Task: estimate the DFT (PBE) result for Nb2CN (C2/m) (+4.5% strain applied along the [100] axis).
Answer: DOS within ~0.4 eV of EF 0.364 states/eV per atom, strain energy per atom 27.48 meV per atom and tension-positive uniaxial stress 16.10 GPa